- O on C's site with added H near the interface of nitrided SiO2 on the polar faces of 4H-SiC, 6.8 Å into the 4H-SiC from interface 1, the Si face, (0001), of 4H-SiC against nitrided SiO2: HSE06 (remark: one site in one model; the passivant doesn't stay bonded at the defect; not checked against measurements) passivation reaction energy (negative if exothermic) exchanging atoms with H2 molecules (Fermi level at mid-gap of 4H-SiC) 0.47 eV